{"compound": "Ba₂LuSi₂O₂Se₄F₃", "space_group": "P4/mmm, No. 123", "method": "r²SCAN", "mass per unit volume [g/cm³]": 4.33, "formation energy with respect to competing phases [meV per atom]": 235, "atomization energy per atom [eV atom⁻¹]": 5.09}
{"compound": "NdZnAsO", "space_group": "P4/nmm", "method": "r²SCAN", "remark": "4f moments left out", "magnetic moment per atom [μB per atom]": 0.00}
{"compound": "Mg4CdTe5", "space_group": "I-4m2", "method": "HSE06+D3", "calculated bandgap energy [eV]": 3.01}
{"compound": "Ba₃Ir₂Ga₃", "space_group": "Cmcm, No. 63", "method": "r²SCAN", "average volume per atom [Å^3/atom]": 27.0}
{"compound": "(211) YCoAl surface", "space_group": "Imma, No. 74", "method": "r²SCAN", "surface energy per unit area [J/m²]": 1.29}
{"compound": "LiSr4BiTe3", "space_group": "P-3m1", "system": "(10-16) surface", "method": "r2SCAN+rVV10", "surface energy per unit area [J/m²]": 0.54}
{"compound": "(103) LuFe₂P₂ surface", "space_group": "I4/mmm, No. 139", "system": "nonmagnetic calculation", "method": "r²SCAN", "surface energy per unit area [J/m²]": 1.79}
{"compound": "(0001) HfTiPbN surface", "space_group": "P6̄m2, No. 187", "method": "r²SCAN", "surface energy per unit area [J/m²]": 0.96}
{"compound": "B2F4", "space_group": "P21/c", "system": "interstitial H", "method": "r2SCAN+rVV10, against HSE06's band edges", "remark": "relaxed again to a b axis 12% shorter than its try's", "trap depth of the deepest defect level, relative to the nearest band edge [eV]": 3.16, "donor energy level below the bottom of the conduction band [eV]": 3.36, "acceptor transition level relative to the valence band maximum [eV]": 4.69, "formation energy of H_i⁺ at the VBM [eV]": -1.22}
{"compound": "Cu₅SbSiS₇", "space_group": "P1, No. 1", "method": "r²SCAN", "mass per unit volume [g/cm³]": 4.41, "formation energy with respect to competing phases [meV per atom]": 38, "atomization energy per atom [eV atom⁻¹]": 3.79}
{"compound": "Mg2Ga4O2S5Cl2", "space_group": "P-3m1", "method": "HSE", "calculated bandgap energy [eV]": 1.32}
{"compound": "(0001) GaTe surface", "space_group": "P3̄m1, No. 164", "method": "r²SCAN", "surface energy per unit area [J/m²]": 0.03}
{"compound": "(311) fcc Fe surface", "method": "r²SCAN", "WF [eV]": 4.25, "expt.": "Fe (γ, Fm-3m): work function = 4.31 eV (thermionic)"}
{"compound": "Cs₁₂Ag₅BiCuTa₅Te₂₄", "space_group": "F222, No. 22", "method": "r2SCAN+rVV10", "average volume per atom [Å^3/atom]": 40.0}
{"compound": "RbCa8Ga9Ta2WSi6O42", "space_group": "C2", "method": "r2SCANh", "mass per unit volume [g/cm³]": 4.67, "formation energy with respect to competing phases [meV per atom]": 23}
{"compound": "Rh2ZnGe", "space_group": "Fm-3m", "method": "r²SCAN", "bulk modulus [GPa]": 208}